| formula | system | theory | remark | (+1/0) charge transition level above the VBM of 4H-SiC [eV] |
|---|---|---|---|---|
| interstitial C near the interfaces of SiO₂ on 4H-SiC(0001) and (000-1) | 0.9 Å into amorphous SiO₂ from interface 2 (C face, (0001̄), of 4H-SiC), bonded to 2 O + 1 Si at charge +1 and to 2 O + 2 Si at charge -2 | HISS | one site in one model; one charge is only metastable; includes a wider rearrangement of the stack; the defect moves or rebonds away from this site; the same calculation in HSE06 missed its lab check | -0.07 |